Calculated properties

* W thermal ALD on W(110) with W(CO)6 as the precursor and N2O as the co-reactant, doses: 10 Pa for 2 s then 100 Pa for 10 s, with 5 s purges: a mean-field microkinetic model on rev-vdW-DF2 (worse than guessing on published processes) (remark: this model missed its lab check; the model has no sink for the precursor's carbon, so any that stays limits growth; saturation is unsure, as dense layers rebuild the surface; self-limited growth, with solid W17O47 favoured) net per-cycle W growth at 200 °C 1.1 atoms/nm², net per-cycle W growth at 400 °C 0.38 atoms/nm²
* thermal ALD of WSi2 on Si-terminated tetragonal WSi2(112) using W(CO)6, SiHCl3 and H2 in sequence, doses: 10 Pa for 2 s then 100 Pa for 10 s then 100 Pa for 10 s, with 5 s purges: a mean-field microkinetic model on optB88-vdW//rev-vdW-DF2 (worse than guessing on published processes) (remark: this model missed its lab check; growth from the precursor alone may be false; the model has no sink for the precursor's carbon, so any that stays limits growth; unlimited, CVD-like growth from an endless supply of gas, off the film's composition; not yet steady) net per-cycle W growth at 400 °C 16 atoms/nm²